Simulation summary

* Y2Fe5Co12 (R-3m): DFT-r2SCAN average net Bader charge per Y atom 1.70 e, average net Bader charge per Fe atom 0.07 e, average net Bader charge per Co atom -0.31 e
* LiCrSi2O6 pyroxene (P21/c): r²SCAN+U average net Bader charge per Li atom 0.91 e, average net Bader charge per Cr atom 1.94 e, average net Bader charge per Si atom 3.34 e, average net Bader charge per O atom -1.59 e
* Li6O(AsO4)Br (F-43m): DFT-r2SCAN average net Bader charge per Li atom 0.90 e, average net Bader charge per As atom 2.78 e, average net Bader charge per O atom -1.45 e, average net Bader charge per Br atom -0.89 e
* monoclinic NaSrAuSe2 (P2/c): r²SCAN+rVV10 average net Bader charge per Na atom 0.85 e, average net Bader charge per Sr atom 1.53 e, average net Bader charge per Au atom -0.26 e, average net Bader charge per Se atom -1.06 e
* monoclinic Y6GeP2S3 (C2/m): DFT-r2SCAN average net Bader charge per Y atom 1.80 e, average net Bader charge per Ge atom -2.08 e, average net Bader charge per P atom -1.99 e, average net Bader charge per S atom -1.57 e
* monoclinic Pd3Cu2Au4 (C2/m): DFT-r2SCAN average net Bader charge per Pd atom -0.02 e, average net Bader charge per Cu atom 0.36 e, average net Bader charge per Au atom -0.17 e
* Hf2PdPt9 (P4/mmm): DFT-r2SCAN average net Bader charge per Hf atom 2.00 e, average net Bader charge per Pd atom 0.12 e, average net Bader charge per Pt atom -0.46 e
* rhombohedral K3LiPa3S8 (R-3m): r²SCAN+rVV10 average net Bader charge per K atom 0.82 e, average net Bader charge per Li atom 0.91 e, average net Bader charge per Pa atom 2.22 e, average net Bader charge per S atom -1.26 e
* Na6MgF8 (Fm-3m): DFT-r2SCAN average net Bader charge per Na atom 0.89 e, average net Bader charge per Mg atom 1.78 e, average net Bader charge per F atom -0.89 e
* Ti2MnPt9 (P4/mmm): DFT-r2SCAN average net Bader charge per Ti atom 1.70 e, average net Bader charge per Mn atom 1.10 e, average net Bader charge per Pt atom -0.50 e
* monoclinic Ba6As2PN (P21/c): r²SCAN+rVV10 average net Bader charge per Ba atom 1.25 e, average net Bader charge per As atom -1.88 e, average net Bader charge per P atom -1.88 e, average net Bader charge per N atom -1.89 e
* orthorhombic V12IrGa3 (Pmmm): DFT-r2SCAN average net Bader charge per V atom 0.49 e, average net Bader charge per Ir atom -2.42 e, average net Bader charge per Ga atom -1.16 e